When an unsupported ultrathin film of rutile-phase SnO2 (P42/mnm) consisting of 4 cation planes parallel to (110) (2×1 cell, with 1 × (O replaced by 2 F) on each face per 43 Å² cell) is calculated with one-shot HSE06 on r2SCAN+rVV10 orbitals and geometries (remark: not checked against measurements; the k-mesh can miss a band edge), the bulk-referenced electron affinity (average of the two surfaces) is 7.12 eV.
When an O atom (bonded to 2 H, and to Zr of the surface; donating an H bond to O) of intact adsorbed H2O on (-111)-oriented monoclinic ZrO2 after surface hydroxylation (4.5 × 10¹⁴ OH/cm² in bridging sites) (coverage 0.75 per nm²) is calculated with PBEsol ΔSCF on r2SCAN+rVV10 geometries (remark: not checked against measurements; a bond of the surface opens), the ΔBE(O 1s) vs. gas-phase H2O (reference O bonded to 2 H) is -2.36 eV.
We ran r2SCAN+rVV10//rev-vdW-DF2 on solid Zr(C8H13O3)4 (C8H13O3 has SMILES CC([O-])=CC(=O)OC(C)(C)C) (molecular crystal, space group I41/a, 2 formula units per primitive cell) (remark: the same calculation in rev-vdW-DF2 missed its lab check on differences between like compounds; melting and decomposition are ignored; a very soft mode may overstate the entropy and pressure) and found that its log10 of the 200 °C saturation vapor pressure in Pa is -0.8 and its log10 of the 250 °C saturation vapor pressure in Pa is 1.3.
When the reaction RhH(PF3)4(g) + Al(N(CH3)2)3(g) → RhAl(s) + HN(CH3)2(g) + 4 PF3(g) + 2 CH3NCH2(g) + H2(g) is calculated with ωB97M-V with measured sublimation enthalpies and rev-vdW-DF2's formation energy of the solid (remark: this method missed its lab check), the enthalpy of reaction at 298 K is 2.53 eV.
We ran DFT (PBEsol) on antisite disorder in CoAl (space group Pm-3m) (long-range order parameter 0.51, where 1 is ordered and 0 random, begun with parallel moments) (remark: a cell changed shape, which a film might not allow) and found that its shortest Al–Al distance is 2.45 angstrom, its d_min(Al–Co) is 2.27 angstrom and its shortest Co–Co distance is 2.26 angstrom.
We ran HSE06 hybrid DFT on a Sn_Hf center in hafnon (HfSiO4) (charge +1, spin 1/2, about C1 symmetry, nucleus: O with 1 Si at 1.66 Å and 1 Hf at 2.12 Å, with the most spin) and found that its PAW-sphere p spin population of the atom is 0.495 electrons.
We ran r2SCAN+rVV10 on the reaction Sr-O + NH3 → Sr-NH2 + H-O of one molecule with one Sr-O bond in amorphous phase of SrTiO3 (at one 2.5 Å bond picked as typical, with the attacked Sr bonded to 8 O, and the leaving O to 1 Ti and 4 Sr at angles of 87°, 95°, 104° and 105° to the bond) (remark: this method missed its lab check on reaction energies; a learned potential made the glass; other bonds change too; the search is unsure in glasses with a metal; the attacked bond doesn't fully break) and found that its ΔE_rxn (vs. free molecule + empty glass, negative = favourable) is 1.00 eV.
We ran HISS on O_i point defect near the interface of a-Al2O3 on a-InGaZn4O7 (6.4 Å into the amorphous InGaZn4O7 from interface 2, bonded to 3 In at charge 0, bonded to 3 In at charge -2) (remark: one site in one model; includes a wider rearrangement of the stack; the defect moves or rebonds away from this site; not converged with the cell's size; its depth differs with its charge; the same calculation in HSE06 missed its lab check) and found that its disproportionation energy U_eff for 2 D^q → D^(q+1) + D^(q−1), q = -1 is -1.00 eV.
When the reaction AlCl3* → AlCl2* + Cl* on Al-terminated γ-TiAl(110) precovered with 17.5 Al per nm² (1.37 nm² cell) is calculated with harmonic transition-state theory on RPBE//rev-vdW-DF2 (remark: may be too fast, as any rise to the separated fragments isn't counted), the log10 k_fwd (s⁻¹) at 200 °C is 10.3, the log10 k_fwd (s⁻¹) at 300 °C is 10.7, the log10 k_fwd (s⁻¹) at 400 °C is 11.0 and the log10 γ at 300 °C, γ = reaction probability per gas-surface collision is -0.1.
When the reaction In-O-H* + ZrCl4 → In-O-ZrCl3* + HCl (next cycle's ligand exchange; following O-H* + InMe3 → O-InMe2* + CH4 and then O-InMe2* + H2O → O-InMe(OH)* + CH4 and then O-InMe(OH)* + H2O → O-In(OH)2* + CH4; the grafted In is bonded to one O and one OH of the surface) on low-cristobalite SiO2(101) carrying 4.9 single (Q³) SiOH groups per 100 Å² (1.63 nm² cell) is calculated with HSE06-D3(BJ)//r2SCAN+rVV10 (remark: the starting surface has a lower form), the vacuum-referenced LUMO level of the slab after the step and desorption of any gaseous product is -3.27 eV.
When the recoil ejection of SiHO from the surface of Si0.5Ge0.5(100)-(2×1), with one H on each dimer atom, then modified (added O: 0.8 per nm²) (kick along the outward normal to the group SiHO as a whole with ligands that it shared with its neighbours, which has 1 Si-Si, 1 Si-Ge and 1 O-Si bonds to the surface and whose Si lies 1.38 Å below the highest atom, 1.22 nm² cell at 0 K, one trajectory after a recoil of 10.59 eV) is calculated with r2SCAN molecular dynamics, the largest displacement of any substrate atom when the SiHO fragment breaks free of the surface is 1.02 angstrom.
We ran HSE06 hybrid DFT on a Li_i center in cubic ZnS (in the lowest form on its migration path) (remark: not checked against measurements) and found that its trace of the relaxation volume tensor for q = +1, EF at the VBM is 10.8 Å^3 and its trace of the relaxation volume tensor for q = +1, EF at the CBM is 20.9 Å^3.
When an added argon atom in amorphous Ru50Ta50 (in one cell, at the highest saddle of the easiest endless path, with nearby atoms Ru 2.32, Ta 2.34, Ru 2.39, Ta 2.70 Å away, without zero-point energy) is calculated with r2SCAN meta-GGA (remark: not checked against measurements; for H in metallic glasses such barriers are mostly above the measured ones; a learned potential made the glass), the activation energy of permeation per atom, from Ar gas is 9.00 eV.
When an O atom (bonded to 1 In, 1 Ga and 1 Zn; 3.85 Å from the defect) at interstitial H (charge +1; as a hydroxyl; nearest metals Ga at 2.5 Å, Zn at 2.5 Å, Zn at 2.6 Å, In at 2.8 Å and Ga at 3.0 Å) in amorphous phase of In-Ga-Zn-O with 1:2:1 cation stoichiometry is calculated with LAK on r2SCAN geometries (remark: such values missed their lab check; a learned potential made the glass), the oxygen-17 quadrupolar coupling C_Q is 5.73 MHz.
We ran LAK on r2SCAN geometries on a Zn atom (bonded to 4 O; 3.68 Å from the defect) at interstitial H (charge -1; as H on metal; nearest metals Zn at 1.7 Å, Ga at 1.7 Å, Zn at 2.5 Å, Zn at 2.9 Å and Zn at 3.1 Å) in amorphous phase of In-Ga-Zn-O with 1:3:6 cation stoichiometry (remark: such values missed their lab check; a learned potential made the glass; usually not the lowest form at this charge) and found that its electric quadrupole interaction constant C_Q(⁶⁷Zn) is 30.5 MHz.
When the S_O–La_Hf complex in monoclinic HfO2 (charge 0, spin 1/2, on the O site with 3 Hf at a mean 2.08 Å, about C1 symmetry, nucleus: S with 2 O at 2.32 to 2.55 Å, 3 Hf at 2.45 to 2.74 Å and 1 La at 2.94 Å, part of the defect and with the most spin) is calculated with r2SCAN on HSE06 geometries (remark: this charge is never the stable one; the isotropic part lacks core polarization), the isotropic ³³S hyperfine constant is 55.8 MHz and the ³³S anisotropic hf interaction constant b (A_parallel = a_iso + 2b) is 55.9 MHz.
We ran r2SCAN+rVV10 on polar orthorhombic (Pca21) Hf0.5Zr0.5O2 with Y on 6.25% of the cation sites and Ta on 6.25% of the cation sites ((001) film at +2% biaxial strain, one quasi-random Hf14Zr14Y2Ta2O64 cell, uniform polarization reversal with oxygen crossing the cation planes, through Pbcm) (remark: this method missed its lab check; real films switch at far lower fields) and found that its intrinsic switching field from the maximum slope of the energy path, forward is 15.2 MV/cm and its backward intrinsic coercive field (maximum-slope estimate from the switching path) is 15.2 MV/cm.
We ran ωB97X-D3(BJ) on gaseous NbCl4(OSiMe3)⁻ (doublet, anion of: tetrachloro(trimethylsiloxo)niobium) and found that its maximum Hirshfeld spin population on a single Cl atom is 0.06 and its Hirshfeld spin population on the trimethylsiloxo ligand is 0.00.
When gaseous Mo(O)EtCl (name: chloro(ethyl)oxomolybdenum) is calculated with G0W0@ωB97X-D3(BJ)//ωB97X-D3(BJ) (remark: not checked against measurements; a ground state's spin is unsure), the EB of occupied level 7 (numbered from the HOMO, degenerate levels grouped) is 13.5 eV, the EB of occupied level 8 (numbered from the HOMO, degenerate levels grouped) is 13.8 eV, the EB of occupied level 9 (numbered from the HOMO, degenerate levels grouped) is 13.8 eV, the EB of occupied level 10 (numbered from the HOMO, degenerate levels grouped) is 14.9 eV, the EB of occupied level 11 (numbered from the HOMO, degenerate levels grouped) is 15.9 eV and the EB of occupied level 12 (numbered from the HOMO, degenerate levels grouped) is 16.9 eV.
We ran HSE06 on r2SCAN+rVV10 geometries on polar orthorhombic (Pca21) Hf0.5Zr0.5O2 with Sc on 6.25% of the cation sites and W on 3.12% of the cation sites (stress-free, one quasi-random Zr15Hf14Sc2WO64 cell, lowest unconstrained path found for polarization reversal in 32 formula units) and found that its calculated band-gap energy (at the transition state) is 4.52 eV.
We ran PW6B95-D3(BJ)//ωB97X-D3(BJ) on the gas-phase protolysis Cu(iPr-amd) + HN(CH3)2 → Cu(N(CH3)2) + HiPr-amd (HiPr-amd: N,N'-diisopropylacetamidine, iPr-amd: N,N'-diisopropylacetamidinate) (remark: the same calculation in ωB97M-V missed its lab check on activation energies; the saddle lies below the separated products) and found that its enthalpy of activation at 298 K (singlet pathway, from separated reactants) is -75.2 kJ/mol.
When PtSSe (Se-Pt-S upward) on ZrS2, AbC AcB stacked heterobilayer (sites lettered from the bottom, anions in capitals, strained to a common lattice) is calculated with DFT-LDA (remark: not checked against measurements), the interlayer distance between facing atomic planes is 2.852 angstrom, the dipole potential step (upper vacuum relative to lower vacuum) is -612.0 mV, the rigid-layer shear (C) mode frequency is 18.4 1/cm and the rigid-layer compressional mode frequency is 38.4 1/cm.
We ran r2SCAN on HSE06 geometries on Mg on Ga's site next to Zn on Ga's site in zinc-blende GaP (space group F-43m) (charge -1, spin 1/2, about Cs symmetry, nucleus: P with 3 Ga at 2.34 to 2.36 Å and 1 Zn at 2.40 Å, 3.68 Å from the atom with the most spin) (remark: probably depends on the cell's size) and found that its spin-up minus spin-down electron count in the atom's Voronoi cell is 0.120 electrons.
We ran RPBE on bismuth diffusion in bulk face-centered cubic iridium (remark: the same calculation in r2SCAN missed its lab check) and found that its Q (formation + migration) is 3.26 eV.